Relaxed structures from a DFT study of As on Te's site next to P on Te's site in CdTe (F-43m)

They can include metastable forms, forms that only their symmetry keeps from distorting, and reference structures, such as a clean host or a free molecule. Many lattices were held, and may come from another functional. Learned potentials proposed many of the starting structures, and made any amorphous part.

A supercell with the defect (1 As, 32 Cd, 1 P and 30 Te atoms, charge +1, net moment 1 μB), relaxed in r2SCAN:
64
Lattice="0 0 13.1147 0 13.1149 0 -13.1149 0 0" pbc="T T T"
Cd -9.84 9.811 0.011
Cd -3.329 9.859 0.059
Cd -3.227 3.207 0.298
Te -5.192 1.584 1.549
Te -11.399 1.606 1.603
Te -8.199 4.958 1.6
Te -1.657 11.537 1.619
Te -4.782 8.077 1.707
Te -11.5 8.21 1.706
Te -8.193 11.386 1.671
P -2.133 4.082 2.476
Cd -12.834 3.51 3.048
Cd -3.302 0.186 3.117
Cd -6.648 3.284 3.274
Cd -9.762 6.581 3.289
Cd -6.405 9.826 3.269
Cd -0.152 9.834 3.27
Cd -9.774 13.106 3.284
Cd -3.227 6.26 3.35
As -2.274 2.455 4.102
Te -11.507 11.451 4.85
Te -1.673 8.112 4.895
Te -8.185 8.288 4.897
Te -4.804 11.563 4.863
Te -8.188 1.598 4.959
Te -11.399 4.955 4.952
Te -5.192 5.008 4.973
Cd -3.302 3.441 6.371
Cd -3.317 9.791 6.484
Cd -9.841 9.869 6.543
Cd -9.774 3.274 6.567
Cd -13.087 6.603 6.566
Cd -6.479 13.109 6.564
Cd -6.713 6.658 6.661
Cd -12.788 12.761 6.911
Te -4.804 1.694 8.109
Te -1.657 4.939 8.136
Te -11.507 1.708 8.222
Te -11.45 8.216 8.217
Te -4.929 8.21 8.215
Te -8.185 11.498 8.175
Te -1.725 11.458 8.215
Te -8.193 4.886 8.286
Cd -9.841 0.014 9.803
Cd -6.405 3.288 9.846
Cd -0.152 3.288 9.838
Cd -3.329 6.499 9.814
Cd -6.594 9.838 9.835
Cd -0.023 9.851 9.821
Cd -3.317 0.073 9.881
Cd -9.84 6.546 9.862
Te -8.185 1.66 11.384
Te -1.716 8.233 11.44
Te -11.5 4.851 11.463
Te -8.185 8.171 11.502
Te -11.451 11.456 11.457
Te -4.929 11.457 11.462
Te -1.673 1.663 11.56
Te -4.782 4.85 11.596
Cd -12.784 6.93 12.743
Cd -6.713 13.011 13.015
Cd -9.762 3.268 13.091
Cd -6.473 6.569 13.103
Cd -13.087 13.107 13.07

A supercell with the defect (1 As, 32 Cd, 1 P and 30 Te atoms, charge +1, net moment 1 μB), relaxed in HSE06:
64
Lattice="0 0 13.1147 0 13.1149 0 -13.1149 0 0" pbc="T T T"
Cd -9.826 9.824 0.006
Cd -3.324 9.855 0.061
Cd -3.235 3.204 0.285
Te -11.409 1.615 1.604
Te -5.186 1.584 1.554
Te -8.198 4.956 1.602
Te -1.653 11.533 1.623
Te -4.791 8.084 1.705
Te -11.487 8.221 1.699
Te -8.192 11.4 1.671
P -2.158 4.08 2.477
Cd -3.314 0.164 3.119
Cd -12.861 3.5 3.058
Cd -6.646 3.282 3.276
Cd -9.766 6.578 3.285
Cd -6.421 9.825 3.27
Cd -0.139 9.835 3.272
Cd -9.781 13.113 3.281
Cd -3.235 6.273 3.354
As -2.323 2.46 4.098
Te -11.409 4.953 4.942
Te -1.67 8.118 4.892
Te -8.186 8.277 4.898
Te -11.494 11.447 4.856
Te -4.816 11.553 4.869
Te -8.193 1.602 4.956
Te -5.186 5.003 4.973
Cd -3.314 3.439 6.393
Cd -3.313 9.792 6.487
Cd -9.829 9.86 6.546
Cd -9.781 3.277 6.559
Cd -13.091 6.6 6.563
Cd -6.487 13.111 6.562
Cd -6.698 6.653 6.655
Cd -12.777 12.756 6.917
Te -4.816 1.689 8.119
Te -1.653 4.935 8.139
Te -11.494 1.702 8.225
Te -11.452 8.214 8.212
Te -4.922 8.208 8.215
Te -8.182 11.495 8.178
Te -1.718 11.456 8.217
Te -8.192 4.887 8.272
Cd -9.829 0.011 9.813
Cd -6.421 3.287 9.847
Cd -0.139 3.285 9.837
Cd -3.324 6.496 9.818
Cd -9.826 6.552 9.849
Cd -6.583 9.838 9.835
Cd -0.015 9.85 9.822
Cd -3.313 0.071 9.881
Te -8.186 1.66 11.396
Te -1.71 8.235 11.437
Te -11.487 4.859 11.451
Te -8.181 8.175 11.498
Te -11.452 11.46 11.458
Te -4.922 11.457 11.465
Te -1.67 1.666 11.555
Te -4.791 4.853 11.588
Cd -12.77 6.939 12.733
Cd -6.698 13.017 13.019
Cd -9.766 3.272 13.095
Cd -6.477 6.567 13.106
Cd -13.091 13.11 13.073

A supercell with the defect (1 As, 32 Cd, 1 P and 30 Te atoms, charge +1, net moment 1 μB), relaxed in PBEsol:
64
Lattice="0 0 13.1147 0 13.1149 0 -13.1149 0 0" pbc="T T T"
Cd -3.318 9.853 0.058
Cd -3.248 3.203 0.278
Te -11.421 1.619 1.611
Te -5.194 1.594 1.558
Te -8.204 4.959 1.599
Te -1.66 11.536 1.627
Te -4.798 8.089 1.705
Te -11.474 8.235 1.691
Te -8.191 11.406 1.669
P -2.195 4.087 2.47
Cd -3.321 0.179 3.121
Cd -12.912 3.434 3.123
Cd -9.789 0 3.278
Cd -6.669 3.284 3.274
Cd -9.781 6.574 3.281
Cd -6.429 9.829 3.271
Cd -0.135 9.838 3.27
Cd -3.248 6.279 3.354
As -2.308 2.455 4.103
Te -11.421 4.947 4.939
Te -1.67 8.117 4.888
Te -8.185 8.265 4.895
Te -11.476 11.431 4.861
Te -4.818 11.555 4.867
Te -8.197 1.6 4.958
Te -5.194 4.999 4.963
Cd -3.321 3.437 6.378
Cd -3.306 9.798 6.484
Cd -9.79 3.28 6.557
Cd -13.096 6.595 6.563
Cd -9.818 9.852 6.552
Cd -6.488 13.111 6.562
Cd -6.692 6.652 6.655
Cd -12.735 12.727 6.945
Te -4.818 1.691 8.118
Te -1.66 4.93 8.136
Te -11.476 1.697 8.241
Te -11.45 8.211 8.207
Te -4.916 8.208 8.212
Te -8.174 11.491 8.181
Te -1.709 11.453 8.22
Te -8.191 4.888 8.266
Cd -9.818 0.006 9.821
Cd -6.429 3.286 9.844
Cd -0.135 3.288 9.834
Cd -3.318 6.5 9.819
Cd -9.819 6.56 9.842
Cd -6.572 9.839 9.834
Cd -0.005 9.853 9.82
Cd -3.306 0.074 9.874
Te -8.185 1.662 11.407
Te -11.474 4.866 11.437
Te -1.702 8.242 11.431
Te -8.174 8.179 11.494
Te -11.45 11.465 11.462
Te -4.916 11.461 11.464
Te -1.67 1.67 11.555
Te -4.798 4.853 11.583
Cd -12.735 6.966 12.707
Cd -6.692 13.017 13.02
Cd -9.781 3.276 13.099
Cd -6.478 6.569 13.103
Cd -9.819 9.831 13.112
Cd -13.096 13.11 13.077

A supercell with the defect (1 As, 32 Cd, 1 P and 30 Te atoms, charge +1, net moment 1 μB), relaxed in RPBE:
64
Lattice="0 0 13.1147 0 13.1149 0 -13.1149 0 0" pbc="T T T"
Cd -9.867 9.788 0.024
Cd -3.344 9.857 0.063
Cd -3.193 3.214 0.303
Te -5.176 1.581 1.543
Te -11.381 1.589 1.59
Te -8.185 4.957 1.6
Te -1.656 11.54 1.602
Te -4.769 8.062 1.719
Te -11.521 8.184 1.725
Te -8.197 11.365 1.676
P -2.089 4.084 2.473
Cd -3.272 0.192 3.125
Cd -12.777 3.504 3.054
Cd -6.621 3.284 3.274
Cd -3.193 6.255 3.344
Cd -9.743 6.582 3.294
Cd -6.385 9.827 3.271
Cd -0.167 9.836 3.262
Cd -9.758 13.105 3.286
As -2.195 2.441 4.117
Te -11.533 11.475 4.83
Te -1.675 8.116 4.899
Te -8.184 8.308 4.901
Te -4.789 11.574 4.858
Te -8.171 1.598 4.959
Te -11.381 4.967 4.969
Te -5.176 5.015 4.977
Cd -3.272 3.433 6.365
Cd -3.334 9.784 6.487
Cd -9.869 9.895 6.529
Cd -9.758 3.271 6.567
Cd -13.076 6.622 6.572
Cd -6.469 13.103 6.569
Cd -6.731 6.654 6.667
Cd -12.867 12.828 6.844
Te -4.789 1.7 8.098
Te -1.655 4.955 8.132
Te -11.533 1.728 8.197
Te -11.444 8.228 8.227
Te -4.944 8.21 8.221
Te -8.195 11.506 8.166
Te -1.749 11.469 8.203
Te -8.197 4.881 8.307
Cd -9.869 0.028 9.777
Cd -6.385 3.287 9.845
Cd -0.167 3.295 9.836
Cd -3.344 6.495 9.815
Cd -6.622 9.837 9.835
Cd -0.044 9.858 9.815
Cd -3.334 0.071 9.889
Cd -9.868 6.533 9.885
Te -8.184 1.657 11.365
Te -1.737 8.232 11.441
Te -11.444 11.446 11.445
Te -11.521 4.832 11.488
Te -8.196 8.162 11.51
Te -4.944 11.451 11.462
Te -1.674 1.658 11.557
Te -4.769 4.839 11.61
Cd -12.856 6.879 12.794
Cd -6.731 13.005 13.018
Cd -9.743 3.263 13.09
Cd -6.465 6.573 13.1
Cd -13.076 13.1 13.05
